DFT results

[AM05] Zr₃Ni₄Si₃Ge [#44]: DOS within ~0.4 eV of EF = 0.414 states/eV per atom
[PBEsol] Cu-Ru-Ni-Al compound Cu₄Ru₂NiAl₉ [#99]: DOS within ~0.4 eV of EF = 0.287 states/eV per atom
[r2SCAN] RuWMoO8 [Cm], +1.5% biaxial strain in the (100) plane, other dimensions held: DOS within ~0.4 eV of EF = 0.210 states/eV per atom
[PBEsol] Hf3V2O10 [R-3m]: DOS within ~0.4 eV of EF = 0.303 states/eV per atom, spin polarization near EF = 99.96 %, maximum local spin moment = 0.895 μB
[PBEsol+SOC] manganese aluminum germanide (MnAl₂Ge) [#63], (100)-layered antiferromagnetic order (remark: doubtful: the average over energy may be far from the value at the Fermi level itself, and can even change the other way): DOS within ~0.4 eV of EF = 0.399 states/eV per atom
[PBEsol] Ca-Co-Ni compound Ca₂CoNi₃ [#12], keeping the Ca₂CoPt₃ lattice: DOS within ~0.4 eV of EF = 1.194 states/eV per atom, arithmetic mean of the Voigt and Reuss shear moduli = 28.99 GPa, isotropic Young's modulus in the Voigt–Reuss–Hill (VRH) scheme = 71.57 GPa, maximum local spin moment = 1.564 μB, isotropic Poisson ratio (VRH) = 0.234, longitudinal sound velocity vl (polycrystalline) = 4.078 km/s
[LDA] Zr₅Se₆Te₄ [#164], biaxial ε∥ = -0.5%, (0001) plane: DOS within ~0.4 eV of EF = 0.282 states/eV per atom
[HSEsol] Mn-Au-Cu compound MnAu₈Cu₂ [#12], biaxial ε∥ = +0.75%, (100) plane: DOS within ~0.4 eV of EF = 0.243 states/eV per atom, spin polarization near EF = -1.78 %, maximum local spin moment = 4.479 μB
[r²SCAN+rVV10] W-Rh-Co-Al compound W₂Rh₂CoAl₅ [#2], C2/m configuration: DOS within ~0.4 eV of EF = 0.414 states/eV per atom
[optPBE-vdW] lanthanum yttrium silver oxide (LaY₃Ag₄O₄) [#107], biaxial ε∥ = -2%, (100) plane: DOS within ~0.4 eV of EF = 0.208 states/eV per atom
[LDA] Pu-Mn compound PuMn₂ [#194] (remark: doubtful): DOS within ~0.4 eV of EF = 1.991 states/eV per atom, spin polarization near EF = 41.52 %, maximum local spin moment = 3.518 μB
[PBEsol] LaY2O4 [Cmcm]: DOS within ~0.4 eV of EF = 0.240 states/eV per atom, arithmetic mean of the Voigt and Reuss shear moduli = 73.69 GPa, isotropic Young's modulus in the Voigt–Reuss–Hill (VRH) scheme = 190.3 GPa, isotropic Poisson ratio (VRH) = 0.291, longitudinal sound velocity vl (polycrystalline) = 6.327 km/s, transverse wave speed cT in a polycrystalline solid = 3.435 km/s
[r2SCAN] Ti₅Cr₃C₂N₂ [#5], keeping the Ti₅Mo₃C₂N₂ lattice (remark: doubtful): DOS within ~0.4 eV of EF = 0.538 states/eV per atom, spin polarization near EF = 7.05 %, maximum local spin moment = 2.534 μB
[r2SCAN] strontium molybdenum selenide (Sr₃Mo₂Se₇) [#139]: DOS within ~0.4 eV of EF = 0.530 states/eV per atom, spin polarization near EF = 73.52 %, maximum local spin moment = 1.695 μB
[r2SCAN] Cr3Te4 [R-3]: DOS within ~0.4 eV of EF = 0.561 states/eV per atom
[r2SCAN] Ag₂BiAsSe₄ [#74], at p = 3 GPa: DOS within ~0.4 eV of EF = 0.117 states/eV per atom
[GAM] niobium titanium carbide (Nb₄TiC₃) [#194], at p = 8 GPa: DOS within ~0.4 eV of EF = 0.669 states/eV per atom
[r²SCAN+rVV10] Cu-Ir-Ni-Al compound Cu₄IrNiAl₆ [#99], keeping the Ru₄IrNiAl₆ lattice: DOS within ~0.4 eV of EF = 0.248 states/eV per atom
[LDA] gold lead arsenide (AuPbAs) [#198]: DOS within ~0.4 eV of EF = 0.445 states/eV per atom
[PBEsol] ScMn3Au12 [P4/mmm] (remark: not the ground state): DOS within ~0.4 eV of EF = 0.654 states/eV per atom, spin polarization near EF = -44.23 %, maximum local spin moment = 4.079 μB
[r2SCAN] Co-Fe-Ni compound Co₂Fe₅Ni₅ [#12]: DOS within ~0.4 eV of EF = 0.648 states/eV per atom, spin polarization near EF = -58.70 %, maximum local spin moment = 3.038 μB
[HISS] cobalt zinc boride (Co₃Zn₂B₂) [#65], NSP calculation (remark: doubtful: the average over energy may be far from the value at the Fermi level itself, and can even change the other way): DOS within ~0.4 eV of EF = 0.249 states/eV per atom
[r2SCAN] potassium vanadium bromide (KV₂Br₆) [#162], FM state: DOS within ~0.4 eV of EF = 0.605 states/eV per atom, spin polarization near EF = 100 %, maximum local spin moment = 2.345 μB
[v2-sregTM] Fe-Ru-Cu compound Fe₂Ru₉Cu [#123], biaxial ε∥ = -0.75%, (001) plane: DOS within ~0.4 eV of EF = 1.086 states/eV per atom, spin polarization near EF = -3.46 %, maximum local spin moment = 1.665 μB